Crystal, Method, Remark, Result
a single Mo adatom on Ta(110) with Ga in a quarter of its top layer, transition-state theory on RPBE with r²SCAN+rVV10's prefactor, not checked against measurements; the added element's arrangement is assumed, hopping rate per path in the easiest direction at 25 °C 5e-10 s⁻¹; hopping rate per path in the easiest direction at 100 °C 1.3e-05 s⁻¹; hopping rate per path in the easiest direction at 250 °C 1.5 s⁻¹; hopping rate per path in the easiest direction at 400 °C 930 s⁻¹
Ir monomer on a pseudomorphic Cu monolayer supported on Ir(111), transition-state theory on r²SCAN+rVV10, not checked against measurements; the added element's arrangement is assumed, hopping rate per path in the easiest direction at 25 °C 7.8e+09 s⁻¹; hopping rate per path in the easiest direction at 100 °C 2.4e+10 s⁻¹; hopping rate per path in the easiest direction at 250 °C 9e+10 s⁻¹
a single Ru adatom on two layers of pseudomorphic Cu on Ru(0001), transition-state theory on RPBE, "not checked against measurements; the adatom is metastable, as it's lower once it enters or rearranges the surface; the added element's arrangement is assumed; the prefactor is assumed, and may be tenfold off; only a scale, as the barrier is under 3 kT", hopping rate per path in the easiest direction at 100 °C 5.5e+11 s⁻¹; hopping rate per path in the easiest direction at 250 °C 1.7e+12 s⁻¹; hopping rate per path in the easiest direction at 400 °C 3.2e+12 s⁻¹
a single Ir adatom on W(110), transition-state theory on r²SCAN+rVV10, this method missed its lab check on barriers, hopping rate per path in the easiest direction at 25 °C 0.00023 s⁻¹; hopping rate per path in the easiest direction at 100 °C 0.33 s⁻¹; hopping rate per path in the easiest direction at 250 °C 1200 s⁻¹; hopping rate per path in the easiest direction at 400 °C 120000 s⁻¹
lone F ad-atom on Cu(110), transition-state theory on RPBE with r²SCAN+rVV10's prefactor, the same calculation in r2SCAN+rVV10 missed its lab check on barriers, hopping rate per path in the easiest direction at 25 °C 3.1e+06 s⁻¹; hopping rate per path in the easiest direction at 100 °C 5.6e+07 s⁻¹; hopping rate per path in the easiest direction at 250 °C 1.6e+09 s⁻¹; hopping rate per path in the easiest direction at 400 °C 1e+10 s⁻¹
"Mo adatom on Mo(110), ε_biax = −1.5%", transition-state theory on PBEsol with r²SCAN+rVV10's prefactor, not checked against measurements, hopping rate per path in the easiest direction at 25 °C 200 s⁻¹; hopping rate per path in the easiest direction at 100 °C 20000 s⁻¹; hopping rate per path in the easiest direction at 250 °C 4e+06 s⁻¹; hopping rate per path in the easiest direction at 400 °C 7.4e+07 s⁻¹
a single Co adatom on Co(0001) with Ta in a quarter of its top layer, transition-state theory on r²SCAN+rVV10 with RPBE's prefactor, not checked against measurements; the added element's arrangement is assumed, hopping rate per path in the easiest direction at 25 °C 1.4 s⁻¹; hopping rate per path in the easiest direction at 100 °C 440 s⁻¹; hopping rate per path in the easiest direction at 250 °C 310000 s⁻¹; hopping rate per path in the easiest direction at 400 °C 1.2e+07 s⁻¹
lone Au adatom on TiN(111) with O filling all the sites that the next N layer would occupy, transition-state theory on rev-vdW-DF2, "the same calculation in r2SCAN+rVV10 missed its lab check on barriers; the adatom is metastable, as it's lower once it enters or rearranges the surface; an idealized termination; the prefactor is assumed, and may be tenfold off; only a scale, as the barrier is under 3 kT", hopping rate per path in the easiest direction at 250 °C 5.6e+11 s⁻¹; hopping rate per path in the easiest direction at 400 °C 1.4e+12 s⁻¹